Simulation summary

1. Ga3 Hf1 Lu2 N3 Ti3 [Cm], partner: Cu(111): r²SCAN+rVV10 adhesion energy per unit area on Cu(111) calculated with r2SCAN+rVV10 3.99 J/m^2, r2SCAN+rVV10 wetting ratio with Cu(111) 1.07